Within PBEsol, a neutral Ge_Ti center (15-fold site) in Ti3GeN (Cmcm, No. 63) (pure-element reservoirs, 30-atom supercell) is found to have an E_form of 3.70 eV.

Within PBEsol, a Cd_Pd center in Ti2PtPd (Cmmm, No. 65) (1/8 substitution) is found to have a DOS near E_F (about ±0.4 eV) of 1.061 states/eV per atom.

Within HSE06, a ZrFeSb(11-20) slab (P6_3mc, No. 186) (10.8 Å thick layer) is found to have a magnetic moment of 0.69 Bohr magnetons per atom.

Within r²SCAN, a Cl_O center (site 7 of 7) in Eu2CoS2Te2O14 (P-1, No. 2) (1/28 substitution) (remark: doubtful) is found to have a calculated largest gap near E_F of 1.342 eV.

IrAsTe (Pca21) was studied in PBEsol, where its calculated lowest direct bandgap equals 1.224 eV.

Within HSE06, Na2BeGeCl6 (R3) is found to have a ΔE_f of -1.45 eV atom⁻¹.

Within WC, a neutral v_V center (site 3 of 5) in V12Al3Ge (Pmmm, No. 47) (pure-element reservoirs, 32-atom supercell) (remark: doubtful: it includes the strain energy of another functional's geometry) is found to have an E_form of 2.59 eV.

a HfFeNiSi2(100) slab (I-4m2, No. 119) (7.4 Å thick layer) was studied in BEEF-vdW, where its work function equals 4.77 eV.

Within r²SCAN, a neutral Cu vacancy (next to 4 In and 8 Ni) in Ni5Cu3In4 (P2/m) (24-atom cell, from the pure elements) is found to have an E_form of 1.10 eV.

Within r²SCAN, a Ca3Pd4Bi2(001) slab (C2/m, No. 12) (8.9 Å thick layer) is found to have a work function of 2.68 eV.

A neutral Ti_Al center (next to 3 Al, 2 Mo and 7 Ti) in Ti4MoAl3 (Cm, No. 8) (32-atom host supercell) was studied in r²SCAN, where its average displacement of first-nearest-neighbor atoms away from the defect site equals 0.008 Å and its maximum host-atom displacement equals 0.066 Å.

Within AM05, a neutral V_Ti center (site 2 of 2) in Ti4InN2S (P-6m2, No. 187) (32-atom host supercell) is found to have a DOS near E_F (about ±0.4 eV) of 0.485 states/eV per atom.

Within HSE06+D3(BJ), Ga2Te2BrI (Cm, No. 8) is found to have a calculated largest gap near E_F of 1.772 eV and a calculated energy gap between occupied and unoccupied states of 1.772 eV.

Sb substituting for Cd (site 1 of 2) in Cd2Zn5S7 (Cm) (1 in 4) was studied in r²SCAN50, where its calculated energy gap between occupied and unoccupied states equals 3.763 eV, its total spin moment m_s of the cell equals 1 Bohr magnetons and its max. atomic spin moment m_s equals 0.545 Bohr magnetons.

a Ru2Co2NiAl5(11-20) slab (R-3m, No. 166) (8.2 Å thick layer) was studied in HSE12s, where its calculated band gap equals 0.00 eV.

Within r²SCAN, S substituting for P (next to 1 B) in GaAlBP3 (P3m1) (1 in 27) is found to have a lattice constant a of 3.637 Å, a c-axis length of 9.117 Å, a mean nearest-neighbor distance d_NN of the dopant site of 2.051 Å and a change in average atomic volume of -0.467 %.

Within r²SCAN, the (101) surface of MgLa2Cu2 (P4/mbm) (7.0 Å film) is found to have a DOS near E_F (about ±0.2 eV) of 0.989 states/eV per atom.

RhMnSe4 (P2/m, No. 10) was studied in LDA, where its DOS near E_F (about ±0.2 eV) equals 0.487 states/eV per atom, its spin polarization around the Fermi energy equals -0.09 % and its max. atomic spin moment m_s equals 2.881 Bohr magnetons.

a MgCd2ZnS4(11-20) slab (R3m, No. 160) (4.0 Å thick layer) was studied in HISS (remark: doubtful: it includes the strain energy of another functional's geometry), where its surface energy σ equals 0.39 J m⁻².

a Ba2Se3(010) slab (P-1, No. 2) (19.6 Å thick layer) was studied in PET-OMat-S+D3(BJ) (machine-learned potential), where its surface energy σ equals 0.56 J m⁻².

A neutral Mn_Ge center in a sheet of Mn2GeI6 (36-atom host supercell) was studied in r²SCAN (remark: not the ground state), where its IP equals 6.12 eV.

A neutral Au_Y center in YAuIn (P31m, No. 157) (pure-element reservoirs, 27-atom supercell) was studied in HSE06 (remark: doubtful: it includes the strain energy of another functional's geometry), where its E_form equals 2.64 eV.

Within r²SCAN, a neutral Se vacancy (next to 6 La) in CaLa3Se4 (Pm-3m) (32-atom cell) is found to have an average displacement of first-nearest-neighbor atoms away from the defect site of 0.042 Å and a maximum host-atom displacement of 0.042 Å.

Within r²SCAN, Pb substituting for In in In2Al2AsSb3 (C2) (1 in 8) is found to have a lattice constant a of 8.806 Å, a unit cell dimension b of 12.56 Å, a c-axis length of 6.256 Å, an avg. dopant–NN distance (4 neighbors) of 2.917 Å and a change in average atomic volume of 1.274 %.